Simulation summary

[TASK] ordered Sc₀.₄In₀.₂Ga₀.₄N(100) surface (C2/m, monoclinic), 10.4 Å film: ionization energy = 4.66 eV
[HISS] HNiOCl(010) surface (R3m, rhombohedral), 8.1 Å film: ionization energy = 8.11 eV